Computed values

reaction SiF* + H* → HF* + Si* on Si-terminated C54-TiSi2(111) by harmonic transition-state theory on rev-vdW-DF2 (remark: this method missed its lab check on barriers; the surface itself rearranges; a lower path, on which other bonds change too, may exist) → log10 k$_{b}$ (s⁻¹ per site, unit coverages) at 300 °C 8.6
the reaction CH4* → CH3* + H* on Mo(110) precovered with 7.1 CH3 per nm², 1.12 nm² cell by harmonic transition-state theory on RPBE//rev-vdW-DF2 (remark: the layer rearranges into a higher form than its reference, and a lower one may exist) → log10 k$_{b}$ (s⁻¹ per site, unit coverages) at 300 °C 4.9, decadic logarithm of the reactive sticking coefficient at 300 °C in the absence of blocking by the layer -18.3